{"compound": "CdHg3Mg4S2Se6", "space_group": "Cm", "system": "under uniaxial strain of -2% in the [010] direction", "method": "HSE06", "calculated direct band gap [eV]": 1.161, "energy relative to the unstrained structure [meV atom⁻¹]": 1.724, "applied uniaxial stress (σ > 0 for tension) [GPa]": -0.980}